DFT results

r²SCAN gives the As-Cd pair (As$_\text{N}$–Cd$_\text{Ga}$) in wurtzite gallium nitride (space group P6$_{3}$mc, #186) (charge state +1) (remark: such values missed their lab check, which had only other elements) an initial-state Ga 2p core-level binding-energy shift relative to the perfect crystal, averaged over 3 atoms 2.9 Å from the defect center of 0.76 eV, an initial-state Ga 2p core-level binding-energy shift relative to the perfect crystal, averaged over 3 atoms 3.9 Å from the defect center of 0.40 eV and an initial-state Ga 2p BE shift vs. pristine bulk (one atom, 4.4 Å from defect center) of 0.56 eV.
r²SCAN predicts that the C-Te pair (C$_\text{As}$–Te$_\text{As}$) in zinc blende gallium arsenide (space group F$\bar{4}$3m, #216) (charge state 0) (remark: such values missed their lab check, which had only other elements; one k-point can split like atoms by about 0.3 eV) has an initial-state Ga 2p BE shift vs. pristine bulk (one atom, 1.4 Å from defect center) of 0.12 eV, an initial-state Ga 2p core-level binding-energy shift relative to the perfect crystal, averaged over 2 atoms 2.8 Å from the defect center of -0.05 eV, an initial-state Ga 2p core-level binding-energy shift relative to the perfect crystal, averaged over 2 atoms 3.4 Å from the defect center of 0.19 eV, an initial-state Ga 2p BE shift vs. pristine bulk (one atom, 3.9 Å from defect center) of -0.14 eV, an initial-state Ga 2p BE shift vs. pristine bulk (one atom, 4.5 Å from defect center) of 0.29 eV and an initial-state Ga 2p core-level binding-energy shift relative to the perfect crystal, averaged over 2 atoms 5.1 Å from the defect center of 0.12 eV.